crystal	space group	system	theory	remark	result	measured
SnGeTi2O8	P3	-	LDA	doubtful	orientationally averaged effective hole mass (harmonic average) 2.806 mₑ	-
Ti5NiBSi2	Amm2	under biaxial strain of -1% in the (001) plane	PBEsol	-	near-Fermi-level density of states (DOS, window half-width ≈ 0.2 eV) 0.937 states/eV per atom; E(ε) − E(0) 2.528 meV/atom; mean biaxial stress (tension positive) -2.935 GPa	-
Ge2Bi2Te5	R3m	under biaxial strain of +1.5% in the (0001) plane	rev-vdW-DF2	-	theoretical energy band gap 0.3 eV	-
Mg3Cd2Zn3S8	Cmm2	in the Mg3Cd2Zn3Se8 lattice	r2SCAN	-	m_e* 0.21 mₑ	-
Si2GeN4	P21/m	-1% uniaxial strain along [010]	PBEsol	-	maximum distance from Ge to its first-shell neighbors 1.851 Å; mean lateral strain ε_lat 0.197 %	-
Hg2TeS	R-3m	-	r2SCAN	-	V/N 25 Å³ per atom	-
GdGaAl2O6	Cm	-	r2SCAN	-	theoretical energy band gap 3.6 eV	-
PdCd	P-6m2	in the AgCd lattice	PBEsol	-	near-Fermi-level density of states (DOS, window half-width ≈ 0.2 eV) 0.463 states/eV per atom; average v_F 7.204 10⁵ m/s	-
HfO2	Pca21	-	PBE	-	frequency of the lowest Γ-point optical mode (negative values denote imaginary frequencies) 116.4 cm^-1; direction-averaged optical dielectric constant 4.992; zero-frequency electronic refractive index (directional average) 2.234	HfO2 (phase not stated): electronic permittivity 4 (from refractive index squared), refractive index 1.95 (infrared)
Hf2Mo2CN	Cmmm	-	PW91	-	near-Fermi-level density of states (DOS, window half-width ≈ 0.2 eV) 0.601 states/eV per atom	-
CdIn2Se2Te2	C2	-3% uniaxial strain along [100]	PBE	-	maximum distance from Te to its first-shell neighbors 2.851 Å; mean lateral strain ε_lat 0.813 %	-
Fe2Co2Ni	R3m	(0001) plane strained biaxially by -4.5%, remaining dimensions unchanged	PBE	-	near-Fermi-level density of states (DOS, window half-width ≈ 0.2 eV) 1.184 states/eV per atom; DOS spin polarization near E_F -17.06 %; largest atomic spin magnetic moment 1.959 μ_B; E(ε) − E(0) 70.33 meV/atom; mean biaxial stress (tension positive) -23.05 GPa	-